First-principles data

With r2SCAN with semicore states, we obtain for an O atom (bonded to 3 In and 1 Ga at 1.85 to 2.42 Å) in amorphous In-Ga oxide (In:Ga = 1:1) (defect-free, quenched sample 3) (remark: such values missed their lab check; a learned potential made the glass) a ¹⁷O quadrupolar coupling constant C_Q of 2.88 MHz.
Calculations on an O atom (bonded to 4 In at 2.14 to 2.34 Å) in amorphous In-Ga-Zn oxide (In:Ga:Zn = 4:1:1) (defect-free, quenched sample 4) with HSE06 on r2SCAN geometries (remark: such values missed their lab check; a learned potential made the glass) yield a ¹⁷O quadrupolar coupling constant C_Q of -2.68 MHz.
Calculations on an O atom (bonded to 1 In and 2 Zn; 3.94 Å from the defect) at interstitial H (charge +1; as a hydroxyl; nearest metals Ga at 2.4 Å, Ga at 2.6 Å, In at 2.8 Å, Zn at 3.1 Å and In at 3.3 Å) in a-InGaZnO (In:Ga:Zn = 1:1:2) with LAK on r2SCAN geometries (remark: such values missed their lab check; a learned potential made the glass) yield a ¹⁷O quadrupolar coupling constant C_Q of 3.51 MHz.
With HSE06 on r2SCAN geometries, we obtain for an O atom (bonded to 1 In, 1 Ga and 1 Zn; 2.00 Å from the defect) at interstitial H (charge +1; as a hydroxyl; nearest metals Ga at 2.3 Å, Zn at 2.5 Å, In at 2.6 Å, Ga at 2.8 Å and Zn at 3.4 Å) in amorphous InGaZnO4 of low density (5.24 g/cm³) (remark: such values missed their lab check; a learned potential made the glass; includes a lasting rearrangement of the glass) a ¹⁷O quadrupolar coupling constant C_Q of 4.63 MHz.
Calculations on an O atom (bonded to 3 In; 3.07 Å from the defect) at an O vacancy holding two H (charge 0; as two H on metals; the missing O was bonded to 3 In and 1 Zn; nearest metals In at 2.0 Å, In at 2.5 Å, Zn at 2.5 Å, In at 2.7 Å and In at 2.8 Å) in a-InGaZnO (In:Ga:Zn = 5:1:3) with r2SCAN meta-GGA (remark: such values missed their lab check; a learned potential made the glass; includes a lasting rearrangement of the glass) yield a ¹⁷O quadrupolar coupling constant C_Q of 6.02 MHz and an asymmetry parameter η of the electric field gradient tensor of 0.44.
Calculations on an O atom (bonded to 1 In and 2 Ga; 3.36 Å from the defect) at an O vacancy holding one H (charge -1; as H on metal; the missing O was bonded to 3 Ga; nearest metals Ga at 1.4 Å, In at 2.1 Å, Zn at 2.4 Å, Ga at 3.3 Å and Ga at 3.4 Å) in a-InGaZnO (In:Ga:Zn = 1:3:2) with r2SCAN meta-GGA (remark: such values missed their lab check; a learned potential made the glass; metals trap two of the electrons, and in HSE06 such forms are almost never as stable as charge +1) yield a ¹⁷O quadrupolar coupling constant C_Q of 5.53 MHz and an asymmetry parameter η of the electric field gradient tensor of 0.21.
Calculations on an O atom (bonded to 1 Ga and 3 Zn; 3.17 Å from the defect) at an O vacancy holding one H (charge -1; as H on metal; the missing O was bonded to 4 Zn; nearest metals Zn at 1.9 Å, Zn at 2.1 Å, Zn at 2.1 Å, Zn at 2.8 Å and Zn at 3.0 Å) in amorphous In-Ga-Zn oxide (In:Ga:Zn = 1:1:4) with LAK on r2SCAN geometries (remark: such values missed their lab check; a learned potential made the glass; it may ionize in a larger cell; metals trap two of the electrons, and in HSE06 such forms are almost never as stable as charge +1) yield a ¹⁷O quadrupolar coupling constant C_Q of 2.87 MHz.
Calculations on an O atom (bonded to 1 In, 1 Ga and 2 Zn; 3.14 Å from the defect) at interstitial H (charge -1; as a hydroxyl; nearest metals Ga at 2.5 Å, Ga at 2.6 Å, Ga at 2.6 Å, Ga at 2.6 Å and In at 2.6 Å) in a-InGaZnO (In:Ga:Zn = 1:2:1) with LAK on r2SCAN geometries (remark: such values missed their lab check; a learned potential made the glass; metals trap two of the electrons, and in HSE06 such forms are almost never as stable as charge +1) yield a ¹⁷O quadrupolar coupling constant C_Q of -2.27 MHz.
Calculations on an O atom (bonded to 1 Ga and 2 Zn; 2.67 Å from the defect) at interstitial H (charge -1; as H on metal; nearest metals Zn at 1.6 Å, Zn at 1.9 Å, Ga at 2.2 Å, Ga at 3.0 Å and Ga at 3.1 Å) in a-Ga-Zn-O (cation ratio Ga:Zn = 1:1) with r2SCAN meta-GGA (remark: such values missed their lab check; a learned potential made the glass; usually not the lowest form at this charge) yield a ¹⁷O quadrupolar coupling constant C_Q of 5.55 MHz and an asymmetry parameter η of the electric field gradient tensor of 0.38.
Calculations on an O atom (bonded to 1 In and 3 Ga; 3.97 Å from the defect) at an O vacancy holding one H (charge -1; as H on metal; the missing O was bonded to 3 Ga; nearest metals Ga at 1.9 Å, Ga at 2.0 Å, Ga at 2.6 Å, Ga at 3.2 Å and Ga at 3.4 Å) in amorphous In-Ga oxide (In:Ga = 1:5) with r2SCAN meta-GGA (remark: such values missed their lab check; a learned potential made the glass; metals trap two of the electrons, and in HSE06 such forms are almost never as stable as charge +1) yield a ¹⁷O quadrupolar coupling constant C_Q of 1.55 MHz and an asymmetry parameter η of the electric field gradient tensor of 0.84.
With LAK on r2SCAN geometries, we obtain for an O atom (bonded to 2 In and 2 Zn; 2.85 Å from the defect) at an O vacancy holding two H (charge +2; as one H on metal and a hydroxyl; the missing O was bonded to 3 In and 1 Ga; nearest metals Ga at 1.8 Å, In at 2.3 Å, In at 2.5 Å, In at 2.5 Å and Ga at 3.6 Å) in amorphous In-Ga-Zn oxide (In:Ga:Zn = 2:1:2) (remark: such values missed their lab check; a learned potential made the glass; the sign means little, as η is near 1) a ¹⁷O quadrupolar coupling constant C_Q of 1.14 MHz.
Calculations on an O atom (bonded to 2 In, 1 Ga and 1 Zn; 3.59 Å from the defect) at interstitial H (charge +1; as a hydroxyl; nearest metals In at 2.6 Å, In at 2.7 Å, In at 2.8 Å, Ga at 2.8 Å and In at 3.0 Å) in a-InGaZnO (In:Ga:Zn = 3:1:1) with LAK on r2SCAN geometries (remark: such values missed their lab check; a learned potential made the glass) yield a ¹⁷O quadrupolar coupling constant C_Q of 1.64 MHz.
With HSE06 on r2SCAN geometries, we obtain for an O atom (bonded to 1 In and 3 Zn; 2.57 Å from the defect) at an O vacancy (charge 0; the missing O was bonded to 2 In and 2 Zn; nearest metals In at 1.4 Å, Zn at 2.2 Å, Zn at 2.6 Å, Zn at 2.6 Å and In at 2.7 Å) in a-InGaZnO (In:Ga:Zn = 5:1:6) (remark: such values missed their lab check; a learned potential made the glass) a ¹⁷O quadrupolar coupling constant C_Q of -1.61 MHz.
Calculations on an O atom (bonded to 3 Ga at 1.83 to 2.02 Å) in a-In-Ga-O (cation ratio In:Ga = 1:2) (quenched structure 2, no defects) with r2SCAN with semicore states (remark: such values missed their lab check; a learned potential made the glass) yield a ¹⁷O quadrupolar coupling constant C_Q of -6.02 MHz.
Calculations on an O atom (bonded to 4 In at 2.12 to 2.40 Å) in amorphous In2O3 (defect-free, quenched sample 4) with LAK on r2SCAN geometries (remark: such values missed their lab check; a learned potential made the glass) yield a ¹⁷O quadrupolar coupling constant C_Q of 3.28 MHz.
Calculations on an O atom (bonded to 3 In and 1 Ga at 1.93 to 2.44 Å) in a-InGaZnO (In:Ga:Zn = 2:1:1) (quenched structure 4, no defects) with LAK on r2SCAN geometries (remark: such values missed their lab check; a learned potential made the glass) yield a ¹⁷O quadrupolar coupling constant C_Q of -1.71 MHz.
With LAK on r2SCAN geometries, we obtain for an O atom (bonded to 3 Ga; 2.63 Å from the defect) at interstitial H (charge -1; as a hydroxyl; nearest metals Ga at 2.4 Å, Zn at 2.5 Å, Zn at 2.5 Å, Ga at 2.8 Å and In at 3.0 Å) in a-InGaZnO (In:Ga:Zn = 1:4:1) (remark: such values missed their lab check; a learned potential made the glass; it may ionize in a larger cell; metals trap two of the electrons, and in HSE06 such forms are almost never as stable as charge +1) a ¹⁷O quadrupolar coupling constant C_Q of 4.43 MHz.
Calculations on an O atom (bonded to 2 In, 1 Ga and 1 Zn at 1.98 to 2.27 Å) in a-InGaZnO (In:Ga:Zn = 2:3:1) (quenched structure 2, no defects) with LAK on r2SCAN geometries (remark: such values missed their lab check; a learned potential made the glass) yield a ¹⁷O quadrupolar coupling constant C_Q of 1.99 MHz.
Calculations on an O atom (bonded to 3 Ga; 3.01 Å from the defect) at an O vacancy holding one H (charge -1; as H on metal; the missing O was bonded to 3 Ga; nearest metals Ga at 1.5 Å, Ga at 1.7 Å, Ga at 1.9 Å, Ga at 3.3 Å and Ga at 3.5 Å) in a-Ga-Zn-O (cation ratio Ga:Zn = 5:1) with LAK on r2SCAN geometries (remark: such values missed their lab check; a learned potential made the glass; metals trap two of the electrons, and in HSE06 such forms are almost never as stable as charge +1) yield a ¹⁷O quadrupolar coupling constant C_Q of 5.20 MHz.
With r2SCAN meta-GGA, we obtain for an O atom (bonded to 3 In; 3.50 Å from the defect) at an O vacancy (charge 0; the missing O was bonded to 3 In and 1 Zn; nearest metals In at 1.8 Å, Zn at 2.4 Å, In at 2.6 Å, In at 2.7 Å and In at 3.0 Å) in a-In-Zn-O (cation ratio In:Zn = 5:1) (remark: such values missed their lab check; a learned potential made the glass; it may ionize in a larger cell) a ¹⁷O quadrupolar coupling constant C_Q of 3.92 MHz and an asymmetry parameter η of the electric field gradient tensor of 0.76.
Calculations on an O atom (bonded to 3 Ga; 3.32 Å from the defect) at an O vacancy holding one H (charge -1; as H on metal; the missing O was bonded to 3 Ga; nearest metals Ga at 1.5 Å, Ga at 1.7 Å, Ga at 2.2 Å, Ga at 2.9 Å and Ga at 3.4 Å) in amorphous form of Ga2O3 with HSE06 on r2SCAN geometries (remark: such values missed their lab check; a learned potential made the glass; metals trap two of the electrons, and in HSE06 such forms are almost never as stable as charge +1; includes a lasting rearrangement of the glass) yield a ¹⁷O quadrupolar coupling constant C_Q of 5.96 MHz.
Calculations on an O atom (bonded to 2 In and 1 Zn; to 3 In and 1 Zn without the defect; 2.68 Å from the defect) at interstitial H (charge -1; as a hydroxyl; nearest metals Zn at 2.5 Å, In at 2.6 Å, In at 2.6 Å, In at 3.0 Å and In at 3.3 Å) in amorphous In-Ga-Zn oxide (In:Ga:Zn = 10:1:1) with LAK on r2SCAN geometries (remark: such values missed their lab check; a learned potential made the glass; it may ionize in a larger cell; metals trap two of the electrons, and in HSE06 such forms are almost never as stable as charge +1) yield a ¹⁷O quadrupolar coupling constant C_Q of 2.86 MHz.
With r2SCAN meta-GGA, we obtain for an O atom (bonded to 2 In, 1 Ga and 1 Zn; to 1 In, 1 Ga and 1 Zn without the defect; 3.13 Å from the defect) at an O vacancy (charge +2; the missing O was bonded to 4 In; nearest metals In at 2.0 Å, In at 2.3 Å, In at 2.4 Å, In at 2.4 Å and Ga at 3.3 Å) in a-InGaZnO (In:Ga:Zn = 3:1:2) (remark: such values missed their lab check; a learned potential made the glass; includes a lasting rearrangement of the glass; the sign means little, as η is near 1) a ¹⁷O quadrupolar coupling constant C_Q of -2.36 MHz and an asymmetry parameter η of the electric field gradient tensor of 0.94.
Calculations on an O atom (bonded to 3 In and 1 Zn; 2.97 Å from the defect) at an O vacancy holding one H (charge +1; as H on metal; the missing O was bonded to 2 In and 1 Ga; nearest metals Ga at 1.7 Å, In at 2.2 Å, In at 2.3 Å, Zn at 2.7 Å and Zn at 3.5 Å) in a-InGaZnO (In:Ga:Zn = 4:2:3) with LAK on r2SCAN geometries (remark: such values missed their lab check; a learned potential made the glass) yield a ¹⁷O quadrupolar coupling constant C_Q of -2.38 MHz.